| Crystal | Case | Functional | Remark | Oxygen K-edge XAS onset (0.25 Mb cross-section threshold) [eV] | Normalized first moment of the O K-edge XAS spectrum over 528–548 eV [eV] | E_peak (O K-edge XAS, peak 1 of 3) [eV] | O K-edge absorption peak energy (2nd of 3 peaks) [eV] | O K-edge absorption peak energy (3rd of 3 peaks) [eV] |
|---|---|---|---|---|---|---|---|---|
| InGaZnO4 in the amorphous state | O atom (neighbours Ga at 1.82 Å (which has 4 O), Ga at 1.84 Å (4 O), Zn at 2.05 Å (6 O); 2.88 Å from the defect) at an O vacancy (charge 0; the missing O was bonded to 2 Ga and 1 Zn; nearest metals Ga at 1.1 Å, Zn at 2.1 Å, Ga at 2.8 Å, Ga at 3.0 Å and Ga at 3.2 Å), smeared by 1 eV, energy axis anchored to the peak position measured for ZnO | r²SCAN with half a core hole | such values missed their lab check; a learned potential made the glass | 532.37 | 539.20 | 533.7 | 536.8 | 541.6 |